First-principles data

Q: What does r²SCAN give for an As dopant on a Si site (AsSi) (next to 2 Co and 2 Ni) in tetragonal Co3NiSi8 (No. 123) (1 in 32)?
A: The N(E) within ~0.4 eV of EF is 0.248 states/eV per atom.

Q: What does GGA-PBEsol give for a Pt dopant on a Ru site (PtRu) in tetragonal RuAl5 (No. 140) (1 in 8)?
A: The N(E) within ~0.4 eV of EF is 0.420 states/eV per atom.

Task: estimate the r²SCAN result for orthorhombic FeIr5 (No. 65).
Answer: N(E) within ~0.4 eV of EF 0.900 states/eV per atom and largest local spin magnetic moment μ_spin 3.242 μB

Task: estimate the r²SCAN result for orthorhombic ScCoSn4 (No. 69).
Answer: N(E) within ~0.4 eV of EF 0.485 states/eV per atom